Calculated properties

Calculations on monoclinic diamminecadmium chloride (C2/m) with the Bethe-Salpeter equation (on r²SCAN's bands) yield a singlet–triplet energy gap ΔEST of 368.9 meV, a BSE-calculated electron–hole binding energy of the lowest-lying spin-singlet exciton of 0.601 eV and an energy of the first bright exciton relative to the lowest singlet exciton of 372 meV.